First-principles data

Compound, System, Theory, Remark, O K-edge absorption threshold (taken at a cross-section of 0.25 Mb) [eV], "E_centroid (O K-edge XAS, 528–548 eV) [eV]", 1st peak energy in O K-XANES (of 3 peaks) [eV], Absorption peak position E_peak at the O K edge (peak 2 of 3) [eV], Photon energy at the 3rd of 3 O K-edge absorption maxima [eV]
amorphous InGaZnO4 quenched at 270 K/ps, "O atom (neighbours Zn at 1.90 Å (which has 4 O), Zn at 1.97 Å (4 O), Zn at 2.01 Å (4 O), In at 2.27 Å (6 O)), quenched structure 3, no defects, broadening of 1 eV, energy axis shifted so the ZnO peak matches experiment", r²SCAN with a full core hole, such values missed their lab check; a learned potential made the glass, 532.20, 538.40, 534.1, 537.6, 544.3